Computed values

crystal, system, method, remark, activation barrier (from the adsorbed state) [eV], transition-state energy (relative to the separated reactants) [eV]
α-cristobalite SiO2(101) with a single-silanol surface concentration of 4.9 × 10¹⁴ cm⁻², "reaction O-SiH(NMe2)(OH)* + H2O → O-SiH(OH)2* + HNMe2 (co-reactant's ligand exchange; following O-H* + SiH(NMe2)3 → O-SiH(NMe2)2* + HNMe2 and then O-SiH(NMe2)2* + H2O → O-SiH(NMe2)(OH)* + HNMe2; the grafted Si is bonded to one O of the surface), periodic cell with a 1.63 nm² cross section", RPBE//r²SCAN+rVV10, r2SCAN+rVV10 missed its lab check on barriers; a higher saddle may lie on the way, 0.84, 0.38